| Formula | System | Theory | Remark | per-antisite average segregation energy relative to a bulk MoSi₂ substitutional site (negative values favour segregation) [eV] |
|---|---|---|---|---|
| Si substituting for Mo at the asymmetric 60° grain boundary (-9 3 4)/(-5 -1 20) in C11b MoSi2 | most favorable arrangement found at an antisite density of 3.32 nm⁻² | GGA-PBEsol | not checked against measurements; a lower structure may exist | -3.38 |